Computed values

We ran r2SCAN meta-GGA on Fe2SbO6 (space group C2/m) and found that its magnetization M is 0.00 μB per atom.
When Au3P3H4 (space group C2/c) is calculated with r2SCAN meta-GGA, the magnetization M is 0.00 μB per atom.
We ran GGA-PBE on ZrO2 (zirconium(IV) oxide) (space group P42/m) and found that its magnetization M is 0.00 μB per atom.
When KMoO2 (space group R-3m) is calculated with r2SCAN+U, the magnetization M is 0.00 μB per atom.